DFT results

Calculations on monoclinic Sn₄GeSi₇ (space group Cm, monoclinic) (-2% [010] uniaxial strain) with DFT-PBEsol yield a density of states within about 0.4 eV of the Fermi level of 0.176 states/eV per atom, an energy relative to the unstrained cell of 2.013 meV/atom and a uniaxial stress, positive in tension of -1.293 GPa.
Calculations on trigonal Hf₃Ta₂Se₈Te₂ (space group P3m1, trigonal) (under an applied pressure of 2 GPa) with r2SCAN+D3(BJ) yield a density of states within about 0.4 eV of the Fermi level of 0.342 states/eV per atom.
With rSCAN, we obtain for PbHf2W2S6 (space group P4/mmm) a density of states within about 0.4 eV of the Fermi level of 0.283 states/eV per atom.
Calculations on tetragonal TiTa₂Co₉ (space group P4/mmm, tetragonal) (under an applied pressure of 2.5 GPa) with DFT-PBEsol yield a density of states within about 0.4 eV of the Fermi level of 1.131 states/eV per atom.
Calculations on trigonal Sn₄Ge₇Si (space group P3m1, trigonal) ((0001) biaxial strain, ε∥ = +1.6%, ε⊥ = 0) with DFT (LDA) yield a density of states within about 0.4 eV of the Fermi level of 0.143 states/eV per atom and a mean in-plane stress, positive in tension of 2.212 GPa.
With AM05, we obtain for monoclinic CdMn₂O₃ (space group C2/m, monoclinic) (spin-unpolarized) a density of states within about 0.4 eV of the Fermi level of 1.039 states/eV per atom.
Calculations on Ti3V2S2Se8 (space group P3m1) with DFT (r2SCAN) yield a density of states within about 0.4 eV of the Fermi level of 0.373 states/eV per atom, a spin polarisation near the Fermi level of 45.77 % and a largest spin moment on one atom of 1.313 μB.
With DFT-PBE, we obtain for cubic Ti₂C a density of states within about 0.4 eV of the Fermi level of 0.551 states/eV per atom.
With DFT (r2SCAN), we obtain for PtSSe (space group P-3m1) (P-3m1 order with 12% unlike pairs) a density of states within about 0.4 eV of the Fermi level of 0.163 states/eV per atom.
Calculations on Na3Fe3PdO8 (space group R-3m) with DFT-PBEsol (remark: not the ground state; doubtful: the cells may be in different spin or electronic states, so their differences needn't come from the stated change) yield a density of states within about 0.4 eV of the Fermi level of 0.530 states/eV per atom, a spin polarisation near the Fermi level of -6.75 % and a largest spin moment on one atom of 3.846 μB.
With DFT-PBEsol, we obtain for monoclinic Cd₃SeTe₂ (space group C2/m, monoclinic) (remark: doubtful) a density of states within about 0.4 eV of the Fermi level of 0.296 states/eV per atom.
With DFT-PBE, we obtain for trigonal NbSSe (space group P3m1, trigonal) (remark: doubtful) a density of states within about 0.4 eV of the Fermi level of 0.708 states/eV per atom.